{"formula": "orthorhombic MgGeN₂", "sg": "#33", "case": "(010) facet", "xc": "PBEsol", "E_surf [J/m²]": 1.8}
{"formula": "Cu3O2(BO3)", "sg": "P21/c", "case": "(100) surface", "xc": "r2SCAN", "E_surf [J/m²]": 0.7}
{"formula": "ZrSi2-type HfGe₂", "case": "(001) facet", "xc": "r2SCAN", "E_surf [J/m²]": 1.2}
{"formula": "ScRu₂Sb", "sg": "#225", "case": "(331) facet", "xc": "r2SCAN", "E_surf [J/m²]": 2.1}
{"formula": "NaCd", "sg": "Fd-3m", "case": "(111) surface", "xc": "r2SCAN", "E_surf [J/m²]": 0.3}
{"formula": "Heusler Ni₂ZrGa", "case": "(110) facet, spin-unpolarized", "xc": "r2SCAN+rVV10", "E_surf [J/m²]": 1.9}
{"formula": "NaSmGeO4", "sg": "Pnma", "case": "(010) surface", "xc": "r2SCAN", "remark": "may be polar", "E_surf [J/m²]": 1.3}
{"formula": "Cu2CdIn2Se5", "sg": "Cm", "case": "(100) surface", "xc": "r2SCAN+rVV10", "E_surf [J/m²]": 0.7}
{"formula": "Zr₆CoSb₂", "sg": "#189", "case": "(101̄0) facet, spin-unpolarized", "xc": "r2SCAN", "E_surf [J/m²]": 1.6}
{"formula": "HfZr₂N₄", "sg": "#63", "case": "(001) facet", "xc": "r2SCAN", "E_surf [J/m²]": 1.3}
{"formula": "Na₇Sr₈Mn₈CuH₄₈", "sg": "#44", "case": "(101̄) facet", "xc": "r2SCAN", "E_surf [J/m²]": 0.5}
{"formula": "Nb₈Rh", "sg": "#148", "case": "(31̄2̄1) facet", "xc": "r2SCAN", "E_surf [J/m²]": 2.6}